First-principles data

With r²SCAN on HSE06 geometries, we obtain for antimony at the hafnium position in HfZrO4 (HZO) in Pc (polar orthorhombic phase, Hf and Zr in alternate (001) planes, charge -2, spin 1/2, about C1 symmetry, nucleus: Zr with 7 O at 2.08 to 2.29 Å, 3.33 Å from the atom with the most spin) (remark: hardly checked against measurements for such a metal; this charge is never the stable one; a lower, rearranged state exists; the orbital term is left out, and may be large; the isotropic part lacks core polarization; in a test radical the isotropic part was over 25% off the all-electron value) an axial ⁹¹Zr hyperfine coupling b (A∥ = a + 2b) of -8.03 MHz. With PBEsol on HSE06 geometries, we obtain for an oxygen–zirconium divacancy in monoclinic zirconium dioxide (charge -3, spin 1/2, on the O site with 3 Zr at a mean 2.09 Å, about C1 symmetry, nucleus: Zr with 6 O at 2.05 to 2.27 Å, 3.43 Å from the atom with the most spin) (remark: hardly checked against measurements for such a metal; the orbital term is left out, and may be large; the isotropic part lacks core polarization) an axial ⁹¹Zr hyperfine coupling b (A∥ = a + 2b) of -12.3 MHz.